First-principles data

With RPBE, we obtain for Mo3Sb7 (Im-3m) a volume of 23 Å³ per atom.

Calculations on SeO2 (P42/mbc) with BEEF-vdW, with its ensemble's spread yield a formation energy of -0.7 eV per atom. In experiments on SeO2 (P42/mbc), the formation enthalpy is -225 kJ/mol (298 K).